Simulation summary

Compound; Case; Method; Highest occupied level of the slab (before the step, relative to vacuum) [eV]; Lowest unoccupied level of the slab (before the step, relative to vacuum) [eV]; Highest occupied level of the slab (after the step, with any gaseous product gone, relative to vacuum) [eV]; Lowest unoccupied level of the slab (after the step, with any gaseous product gone, relative to vacuum) [eV]
hydroxylated α-cristobalite SiO₂(101) (single silanols, 4.9 OH/nm²); "reaction O-SiH(NMe2)2* + OH → O-SiH(NMe2)(NMeCH2)* + H2O (hydrogen abstraction by a radical; following O-H* + SiH(NMe2)3 → O-SiH(NMe2)2* + HNMe2; the grafted Si is bonded to one O of the surface), 1.63 nm² cell"; r2SCAN+rVV10; -5.45; -1.02; -3.59; -1.31